DFT results

C on S's site in free-standing monolayer WS2 (2H) under 2% biaxial tension was studied in HSE, where its most stable charge with Fermi level in mid gap equals 0.00 e, its highest stable charge equals 0.00 e and its lowest stable charge equals -1 e.
Within rev-vdW-DF2, the reaction AlCpI2* → AlCpI* + I* on Al-terminated γ-TiAl(110) (remark: the barrier may be too low, as DFT didn't follow the whole path) is found to have a Al-I distance in the transition state (breaking bond) of 3.73 Å, a magnitude of the transition state's imaginary frequency (rigid slab) of 12 cm-1, a net Bader charge on the adsorbate in the transition state of -1.20 e and a zero-point correction to the forward barrier of 0.03 eV.
Within transition-state theory on optB88-vdW//r²SCAN+rVV10, MoCl5 adsorbed on a full inhibitor layer of butyl(dimethylamino)dimethylsilane (bound by SiMe2(nBu)(NMe2) → SiC8H20N* + ½ H2; 2.0 per nm²), less one molecule per cell, on W (110), bare (1.48 nm² cell, gas at 10 Pa) (remark: not checked against measurements; its electronic state is in doubt; with estimated vibrations) is found to have a log10 of the equilibrium fractional coverage by the intact molecule, ignoring reactions (400 °C) of 0.0.
Within RPBE//rev-vdW-DF2, Al(CH3)3* → Al(CH3)2* + CH3* on CH3-precovered, Al-terminated θ-CuAl2(001) (6.8 CH3/nm²) (1.46 nm² cell) (remark: the surface itself rearranges; the layer rearranges into a higher form than its reference, and a lower one may exist) is found to have a reverse activation barrier from the separately adsorbed products of 0.58 eV and an energy of the transition state relative to the gas-phase reactant of 2.40 eV.
Within r²SCAN, a Zn atom (neighbours O at 1.93, 1.97, 2.13 and 2.26 Å; nearest metal Ga at 2.73 Å; 1.88 Å from the defect) at an O vacancy (charge +1; the missing O was bonded to 1 In, 1 Ga and 1 Zn; nearest metals Zn at 1.9 Å, Ga at 2.0 Å, In at 2.6 Å, Ga at 2.6 Å and In at 2.9 Å) in InGaZnO4 with an amorphous structure (remark: a learned potential made the glass; it may ionize in a larger cell; this form is never the stable one in HSE06) is found to have a net s spin on the atom (in its PAW sphere) of 0.017 electrons, a net p spin on the atom (in its PAW sphere) of 0.026 electrons and a net d spin on the atom (in its PAW sphere) of 0.016 electrons.
Within LAK + Boltzmann transport with a constant relaxation time, CaAuSn in Imm2 (r2SCAN structure, axes a < b < c) (remark: the same calculation in r2SCAN missed its lab check on Hall coefficients for a constant mean free path; a component's sign depends on the scattering that is assumed; so anisotropic that a polycrystal's value can lie far from the mean) is found to have an ordinary weak-field Hall coefficient at 295 K (negative if electron-like) (field along a) of 4.10 ×10⁻¹⁰ m³/C, an ordinary weak-field Hall coefficient at 295 K (negative if electron-like) (field along b) of 36.3 ×10⁻¹⁰ m³/C, an ordinary weak-field Hall coefficient at 295 K (negative if electron-like) (field along c) of 2.05 ×10⁻¹⁰ m³/C and an ordinary weak-field Hall coefficient at 295 K (negative if electron-like) (averaged over directions) of 14.2 ×10⁻¹⁰ m³/C.
Within r²SCAN with semicore states, an O atom (bonded to 2 In and 1 Ga at 1.93 to 2.16 Å) in amorphous oxide with a metal composition of In:Ga:Zn = 4:2:3 (defect-free, quenched sample 6) (remark: such values missed their lab check; a learned potential made the glass) is found to have a quadrupole coupling C_Q of ¹⁷O of 4.27 MHz.
The F–vacancy complex (F(N)–V(Ga)) in gallium mononitride (charge 0, spin 1/2, about C1 symmetry, nucleus: N with 4 Ga at 1.94 to 1.96 Å, 2.98 Å from the atom with the most spin) was studied in HSE, where its isotropic ¹⁴N hyperfine coupling a equals 4.54 MHz, its axial ¹⁴N hyperfine coupling b (A∥ = a + 2b) equals 1.93 MHz, its quadrupole coupling eQVzz/h of ¹⁴N equals 0.07 MHz, its net spin on the atom (in its Voronoi cell) equals 0.033 electrons, its net s spin on the atom (in its PAW sphere) equals 0.002 electrons and its net p spin on the atom (in its PAW sphere) equals 0.024 electrons.
the transition state of the gas-phase reaction HfCp2Cl2 + cyclo[NHSiH2NHSiH2] → Hf(NHSiH2NHSiH2(cyclo[CHCHCHCHCH]))CpCl2 (singlet path; second reactant: a molecular model of a silazane ring of two Si; surface modeled: silicon nitride) was studied in ωB97X-D3(BJ), where its Hf-C distance (breaking bond) equals 2.76 Å, its Hf-C Mayer bond order (breaking bond) equals 0.47, its Si-N distance (breaking bond) equals 2.04 Å, its Si-N Mayer bond order (breaking bond) equals 0.56, its Hf-N distance (forming bond) equals 2.15 Å and its Hf-N Mayer bond order (forming bond) equals 0.71.
the aqueous cleavage of the Si-O bond of SiF3-OSi(OSiH3)3 (a cluster model of SiO2) by HF2⁻ (3 further explicit waters, etchant at 1 mol/L, associative path) was studied in ωB97M-V/SMD//B3LYP-D4 (remark: this method missed its lab check; the change with temperature is unreliable; rough, as its top isn't a saddle), where its Gibbs energy barrier at 80 °C (largest rise from the reactants or any minimum reached first) equals 34.8 kJ/mol and its log10 of the Eyring rate per bond in s⁻¹ (80 °C, 1 mol/L of etchant) equals 7.7.
Within HISS, N on O's site in amorphous In-Ga-Zn oxide (In:Ga:Zn = 2:1:1) (at an O site originally bonded to Zn at 1.97 Å, In at 2.16 Å, In at 2.18 Å, In at 2.26 Å, Fermi level at the conduction band minimum, against ½N2 and ½O2) (remark: a learned potential made the glass; not checked against measurements, and a related check on crystals missed; one site in one model) is found to have a formation energy (charge +1) of 6.58 eV and a formation energy (charge -1) of 3.91 eV.
Within r²SCAN, a near-interface oxygen vacancy in the Al2O3/Ga-terminated GaAs(001) stack (2.5 Å into the amorphous Al2O3 from interface 1, the upper cation-terminated (001) face of GaAs against Al2O3, total charge +1, reaction: H in the O vacancy → the vacancy + H on a nearby anion) (remark: one path at one site in one model; may include a change elsewhere in the stack; only H's modes are counted; not checked against measurements) is found to have a zero-point correction to the forward barrier (with hydrogen) of -0.076 eV, a zero-point correction to the forward barrier (with deuterium) of -0.054 eV, a zero-point correction to the reverse barrier (with hydrogen) of -0.123 eV, a zero-point correction to the reverse barrier (with deuterium) of -0.087 eV, a zero-point correction to the reaction energy (with hydrogen) of 0.047 eV and a zero-point correction to the reaction energy (with deuterium) of 0.033 eV.
gaseous Cu(O2CH)2 (name: bis(formato)copper) was studied in binary-encounter-Bethe (BEB) theory on Hartree-Fock orbitals with an ωB97M-V threshold (remark: not checked against measurements; its ionization threshold is unsure; Hartree-Fock's electronic state may differ from DFT's), where its total electron-impact ionization cross section at 100 eV equals 11.1 Å², its total electron-impact ionization cross section at 200 eV equals 10.0 Å², its total electron-impact ionization cross section at 500 eV equals 6.60 Å² and its total electron-impact ionization cross section at 1000 eV equals 4.23 Å².
tetragonal ZrO2 (P42/nmc) with cation sites 3.12% occupied by Si and O sites 1.56% vacant, uncompensated (stress-free, one quasi-random Zr31SiO63 cell) was studied in r²SCAN+rVV10 (remark: this method missed its lab check), where its mean static permittivity (at fixed strain) equals 40.6, its lowest principal static permittivity (at fixed strain) equals 20.4, its middle principal static permittivity (at fixed strain) equals 49.1 and its highest principal static permittivity (at fixed strain) equals 52.2.
Within B3LYP-D4/C-PCM with no outer waters, [TiOCl4]²⁻ in aqueous solution (square pyramidal, singlet) is found to have a highest harmonic wavenumber of 960 cm-1.
Within LAK, cubic Laves phase Pd2Sr (r2SCAN structure) is found to have a mean Fermi velocity of 5.41 ×10⁵ m/s.